When a Fe_i center in ZrO2 (zirconium dioxide) [P42/nmc] is calculated with DD-RSH-CAM, the minimum Fe–O interatomic distance in charge state +6 is 1.80 Å, the minimum Fe–O interatomic distance in charge state +5 is 1.90 Å, the minimum Fe–O interatomic distance in charge state +3 is 1.94 Å, the minimum Fe–O interatomic distance in charge state +2 is 1.98 Å, the minimum Fe–O interatomic distance in charge state +1 is 2.10 Å and the minimum Fe–O interatomic distance in charge state 0 is 2.09 Å.

When (cyclopentadienyl)tris(dimethylamido)hafnium adsorbed on bare W(110) slab (1.13 nm² cell) is calculated with r2SCAN+rVV10 (remark: crowded by its periodic images; the adsorbed molecule has a nearly broken bond), the molecular ΔE_ads (negative for binding) is -4.16 eV.

When InP (indium phosphide) [F-43m] (in uniaxial strain normal to (100), lateral lattice held) is calculated with HSE06 on r2SCAN geometries (remark: not checked against measurements), the ideal uniaxial strength at zero transverse strain (estimated at the strain where the r2SCAN stress peaks) is 20.7 GPa.

When MoO2Cl2 adsorbed on clean CoSi2(111) terminated by a Si-Co-Si trilayer (1.10 nm² cell) is calculated with RPBE//r2SCAN+rVV10 (remark: not checked against measurements; the adsorbed molecule has a nearly broken bond), the molecular ΔE_ads (negative for binding) is -1.15 eV.

We ran r²SCAN on interstitial N at the metastable form of the coincidence interface of Si-terminated NiSi2(111) with O-terminated α-quartz SiO2(0001) (most stable interstitial site, one solute atom per 0.88 nm², matched at 7:4 surface cells, rotated by 19.1°, SiO2 strained by 2.4% and 2.4%) (remark: not checked against measurements; an idealized interface, with no sites tried inside the SiO2; the partner has distorted; the clean interface may be only metastable) and found that its E_segr vs interstitial solute in bulk NiSi2 (<0 = bound) is -2.86 eV.

We ran optB88-vdW//rev-vdW-DF2 on the reaction Al(C2H5)3F* + TiF3* → Al(C2H5)2F* + Ti(C2H5)F3* on Al-terminated γ-TiAl(110) (remark: the same calculation in rev-vdW-DF2 missed its lab check; a lower minimum lies just before the saddle) and found that its barrier height from the separately adsorbed reactants is 0.66 eV.

When the gas-phase dissociative ionization e⁻ + MoCp2(NH2)2 → MoCp2(NH2)⁺ + NH2 + 2 e⁻ is calculated with ωB97M-V//ωB97X-D3(BJ) (remark: not checked against measurements), the thermochemical threshold at 0 K is 7.17 eV.

We ran r2SCAN+rVV10//rev-vdW-DF2 on cleavage of hydrogen from surface-bound COOH, with CO2 and H both staying adsorbed, on NbSi2(10-12) terminated by silicon (remark: the same calculation in rev-vdW-DF2 missed its lab check) and found that its intrinsic activation energy of the surface step, from the adsorbed reactant is 0.86 eV.

We ran r2SCAN ΔSCF on an O atom (neighbours Ga at 1.88 Å (which has 4 O), In at 2.18 Å (6 O), In at 2.26 Å (5 O), In at 2.29 Å (5 O); 2.72 Å from the defect) at an O vacancy (charge 0; the missing O was bonded to 2 In and 2 Zn; nearest metals Zn at 1.5 Å, Zn at 1.9 Å, In at 1.9 Å, In at 2.4 Å and Ga at 3.5 Å) in amorphous InGaZnO4 generated with a cooling rate of 270 K/ps (remark: not checked against measurements; a learned potential made the glass) and found that its O 1s binding energy relative to the average for oxygen in the defect-free film is 0.08 eV.

When the elementary step MoOI3* → MoOI2* + I* on Si-terminated MoSi2(10-11) (hexagonal phase) is calculated with optB88-vdW//rev-vdW-DF2 (remark: the same calculation in rev-vdW-DF2 missed its lab check; the surface itself rearranges), the intrinsic activation energy of the surface step, from the adsorbed reactant is 0.01 eV.

We ran RPBE-D3//r2SCAN+rVV10 on Mo(C6H6)2 adsorption on Si(100)-2×1 with a single Cl on each atom of every dimer (coverage 0.85 per nm², intact) (remark: not checked against measurements; the gap nearly closes, so it's sensitive to the cell and method) and found that its energy of adsorption, negative when adsorption is favorable is -0.83 eV.

We ran LDA on RP-structured Sr3Ti2O7 ((001) film clamped to the lattice of SrRuO3, space group I4/mmm, the ideal Ruddlesden-Popper cell's axes a ≤ b, single domain at 0 K and fixed strain) (remark: the same calculation in r2SCAN+rVV10 missed its lab check) and found that its secant permittivity along the film normal between ±1 MV/cm is 26.2, its P_ind normal to the film (E = 1 MV/cm) is 2.23 μC cm⁻² and its electrostatic energy density stored at 1 MV/cm along the film normal is 1.12 J/cm³.

We ran r²SCAN on a Ga atom (neighbours O at 1.79, 1.83 and 1.86 Å; nearest metal Zn at 2.78 Å; 1.91 Å from the defect) with the most spin in its sphere at an O vacancy (charge +1; the missing O was bonded to 1 Ga and 2 Zn; nearest metals Zn at 1.7 Å, Ga at 1.9 Å, Zn at 2.1 Å, Ga at 3.1 Å and Ga at 3.4 Å) in amorphous Ga-Zn oxide (Ga:Zn = 1:1) (remark: a learned potential made the glass; this form is never the stable one in HSE06) and found that its l = 0 component of the spin population in the atom's PAW augmentation sphere is 0.057 electrons, its α minus β p-electron population in the atom's PAW sphere is 0.094 electrons and its d-projected spin population within the atomic PAW sphere is 0.014 electrons.

We ran ωB97M-V//ωB97X-D3(BJ) on gaseous AlClBr (name: bromochloroaluminium) and found that its Al 3s contribution to the orbital occupied by the extra electron at the optimized anion geometry is 51 %, its Al 3p contribution to the orbital occupied by the extra electron at the optimized anion geometry is 17 %, its Br 4p contribution to the orbital occupied by the extra electron at the optimized anion geometry is 16 %, its Cl 3p contribution to the orbital occupied by the extra electron at the optimized anion geometry is 11 %, its added-electron orbital character not attributable to occupied free-atom shells (geometry-optimized anion) is 5 % and its rms radius of the anion orbital holding the extra electron after geometry relaxation is 2.1 Å.

We ran r2SCAN on r2SCAN+rVV10 geometries on a C atom (bonded to 2 H and 2 C) of intact adsorbed 3-hexyne on Ru(0001) (clean surface) (coverage 0.99 per nm²) and found that its Bader atomic charge q(C) in the electronic ground state is 0.08 e, its final-state Bader charge of C, including the core-hole charge is -1.04 e and its screening electrons gained by the adsorbate with the core hole (Bader count, which overstates charge transfer) is 0.61.

We ran r2SCAN+rVV10 on Br-exchanged β-Si3N4(0001) (initially 6.0 NH2 and 6.0 NH per nm², 4.0 NH2 per nm² replaced by Br) (1.50 nm² cell) and found that its E_HOMO of the slab's top half (vs. vacuum level) is -5.91 eV and its lowest empty level of the top half of the slab, measured from vacuum is -1.00 eV.

When Si0.5Ge0.5(100)-(2×1) with one H per dimer atom, after adsorption of 3.3 HCl per nm² (1.23 nm² cell) is calculated with r2SCAN+rVV10 (remark: a rebuilt layer, which a real surface needn't reach; from a provisional projection; one random arrangement of the alloy), the ICOHP(H-Si), mean for added H bonded to 1 Si is -6.09 eV and the average H–Si ICOBI of added H atoms coordinated to 1 Si is 0.93.

We ran rev-vdW-DF2 on AlH3(ads) on Al3Ta(110) with Al termination (remark: this method missed its lab check) and found that its Ead (negative = bound) is -2.15 eV and its formation energy with respect to solid Al and gas-phase H2 is -0.77 eV.

When polar orthorhombic (Pca21) HfO2 with Y on 12.5% of the cation sites and Nb on 12.5% of the cation sites (stress-free, one quasi-random Hf24Y4Nb4O64 cell, uniform polarization reversal with oxygen crossing the cation planes, through Pbcm) is calculated with r²SCAN (remark: not checked against measurements), the ΔEsw (switching barrier) is 152.5 meV per formula unit, the energy difference between the reversed and initial states at fixed dopant positions is 0.8 meV per formula unit and the ½ΔP on switching, c-axis component is 69.4 μC cm⁻².

We ran r2SCAN+rVV10 on the reaction SiH2Cl* + H* → SiH2* + HCl(g) (elimination from an adsorbed fragment; the group's Cl leaves with the other site's H, and its Si atom bonds to that site) at two neighbouring atoms of a step's edge (C-SiH2Cl and C-H) on otherwise H-terminated 4H-SiC(0001) with bilayer steps (2.62 nm² cell) (remark: the reference surface relaxed to a lower form; the saddle covers only part of the step) and found that its transition-state interatomic distance of the Cl–H bond made in the reaction is 1.33 Å, its transition-state interatomic distance of the Si–C bond made in the reaction is 2.55 Å, its R(Si-Cl) in the transition-state geometry, bond broken is 3.54 Å, its R(C-H) in the transition-state geometry, bond broken is 2.08 Å and its lower bound on ν_imag at the transition state is 140 cm^-1.

When a Zn atom (bonded to 4 O; 3.86 Å from the defect) at an O vacancy holding one H (charge +1; as H on metal; the missing O was bonded to 3 Ga; nearest metals Ga at 1.9 Å, Ga at 2.3 Å, Ga at 2.3 Å, Zn at 2.5 Å and Ga at 3.4 Å) in amorphous phase of In-Ga-Zn-O with 1:2:1 cation stoichiometry is calculated with r²SCAN (remark: such values missed their lab check; a learned potential made the glass), the C_Q(⁶⁷Zn) is 26.4 MHz and the EFG asymmetry parameter η is 0.69.

When a Ge_Si center in C54-titanium disilicide is calculated with RPBE (remark: not checked against measurements), the defect relaxation volume is 3.0 Å3, the biaxial strain coefficient of the formation energy, (001) plane, tensile strain positive is -44 meV/% and the dE_f/dε (uniaxial stress ∥ [100], tensile ε > 0) is -21 meV/%.

We ran transition-state theory on optB88-vdW//r2SCAN+rVV10 on the reaction Hf(OiPr)4 → Hf(OiPr)3* + OiPr* (Hf(OiPr)4 = tetraisopropoxohafnium) on amorphous Ta2O5 surface with an OH density of 4.7 nm⁻² (1.27 nm² cell, gas at 10 Pa) (remark: r2SCAN+rVV10 missed its lab check on sticking probabilities; crowded by its periodic images; one patch of a glass that a learned potential made; the adsorbed molecule has a nearly broken bond; the saddle may be that of another motion; the slab has a lower form; with estimated vibrations) and found that its log10 of the rate constant from the adsorbed state in s⁻¹ at 250 °C is 7.3.

When Si(nPr)Cl3 adsorbed on bare Mo(110) (coverage 0.89 per nm², intact) is calculated with r2SCAN+rVV10 (remark: this method missed its lab check; at best metastable, as a reacted form is lower in r2SCAN+rVV10), the energy of adsorption, negative when adsorption is favorable is -1.02 eV.